Computed values

At the PBEsol level, an Al self-adatom on Al(111) with 25 at.% Cr in the outermost layer (remark: not checked against measurements; the added element's arrangement is assumed) shows a lowest hopping diffusion barrier of 0.288 eV and an E_exch, barrier for swapping with a top-layer atom of 0.226 eV.